Computed values

| formula | space group | system | theory | result |
|---|---|---|---|---|
| AuRa$_{3}$ | Immm | wavelength: 633, thickness: 10 | r2SCAN, from the optical spectrum | plasma energy of the free electrons 2.40 eV |
| RuY$_{3}$Te$_{2}$ | P$\bar{3}$m1 | - | r²SCAN | volume 27.8 Å³/atom |
| Co4BeGaSi2 | P4/mmm | - | r2SCAN, quasi-harmonic to first order | mean linear thermal expansion at 300 K by r2SCAN 9.7 10⁻⁶/K; mean linear thermal expansion from 300 to 1000 K by r2SCAN 10.8 10⁻⁶/K; mean Grüneisen parameter at 300 K by r2SCAN 1.82; thermal pressure coefficient at 300 K by r2SCAN 6.35 MPa/K |
| beryllium metaphosphate | P2$_{1}$/c | - | r2SCAN+rVV10 | net moment 0.00 μB/atom |
| CaTa2O6 | P-3 | - | r²SCAN | electronic permittivity 3.94; lowest optical vibration at Γ 41 cm⁻¹; highest vibration at Γ, with the longitudinal shift 772 cm⁻¹; lowest polar vibration 186 cm⁻¹; static birefringence 1.98 |
| PdCaBN | P4/nmm | - | GGA-PBEsol | ratio of the highest to the lowest resistivity by direction 3.37; phonon-limited resistivity at 300 K along the best direction 44.38 μΩ cm; resistivity at 300 K of a square wire 8 nm wide 74.4 μΩ cm; Drude lifetime of the electrons at 300 K 15.2 fs; plasma energy in PBEsol 2.36 eV; phonon-limited resistivity at 77 K by Ziman's formula 3.97 μΩ cm |
| AuSc2GeTe5 | P2/m | - | derived from perturbation theory for the dielectric response (r2SCAN) | largest principal refractive index 4.13; mean Born charge of Ge 4.43 e |
| Pt$_{2}$CsSe$_{3}$ | R$\bar{3}$m | - | r2SCAN+rVV10 | net moment 0.00 μB/atom |
| Cu$_{2}$NaS$_{2}$ | P4$_{2}$/m | - | r2SCAN+rVV10 | volume 19.8 Å³/atom |
| TaTiInO$_{6}$ | P4$_{2}$ | - | r²SCAN | density 6.97 g/cm³; energy above competing phases 43 meV/atom; cohesive energy 6.38 eV/atom |
| Pb$_{4}$Se$_{3}$Cl$_{2}$ | P$\bar{3}$m1 | - | HSE | calculated least direct gap 1.33 eV |
| PbBe$_{2}$P$_{2}$O$_{8}$ | P2$_{1}$/c | - | r2SCAN+rVV10 | volume 11.6 Å³/atom |
| NaGaS2 | C2/c | - | r²SCAN | energy of formation -1.13 eV/atom |
| Y$_{2}$CaPPo$_{2}$ | P$\bar{3}$m1 | - | r2SCAN+rVV10 | density 6.42 g/cm³; energy above competing phases 32 meV/atom; cohesive energy 4.83 eV/atom; states at Fermi level 0.28 per eV per atom |
| Na2SnO2 | P212121 | - | the Bethe-Salpeter equation (on r2SCAN's bands) | binding energy of the lowest singlet exciton by the Bethe-Salpeter equation 0.605 eV; height of the first bright exciton above the lowest singlet 0.000 meV; separation of the lowest singlet from the first that isn't dark 0.000 meV; total oscillator strength of the first bright exciton 2.81 per nm³; best-polarised oscillator strength of the first bright exciton 8.4 per nm³; height of the lowest singlet exciton above the lowest triplet 573.6 meV |
| TlLa$_{2}$H$_{2}$ | I4/mmm | - | r²SCAN | energy of formation -0.69 eV/atom |
| Rh$_{2}$Li$_{3}$ | I4/mmm | - | r²SCAN | energy of formation 0.32 eV/atom |
| half-Heusler ScPtSb | F-43m | - | r²SCAN | longitudinal modulus, as AMSET was given it 204 GPa; electronic permittivity, as AMSET was given it 16.0; static permittivity, as AMSET was given it 18.7; polar phonon's effective energy 24 meV; electrons' deformation potential 1.1 eV; mobility of electrons at 300 K by AMSET along the second-best axis 73 cm²/(V s) |
| Lu2Zr3O9 | P1 | - | r²SCAN | density 7.46 g/cm³; energy above competing phases 11 meV/atom; cohesive energy 7.45 eV/atom |
| CdAgLa | P$\bar{6}$m2 | wavelength: 633, thickness: 10 | r²SCAN | yellowness b* 14; chroma C* 14; share of sunlight that a flat surface absorbs 34 %; transmittance of daylight through a film 10 nm thick 38 %; width of the hyperbolic range of photon energy 0.00 eV; contrast of the reflectance between polarisations at 633 nm 5 points |
| AcZn3N3 | P63/m | - | a fit to the RPA's screening (on r2SCAN's bands) | inverse range of the screening 1.33 Å⁻¹ |
| Zr4C3N | Pm-3m | - | GGA-PBEsol | resistivity at 300 K of a square wire 8 nm wide 29.8 μΩ cm |
| TaHfInN$_{4}$ | Ima2 | - | r²SCAN | density 9.58 g/cm³; energy above competing phases -7 meV/atom; cohesive energy 6.27 eV/atom |
| AuLiAs | F$\bar{4}$3m | - | r²SCAN | volume 18.2 Å³/atom |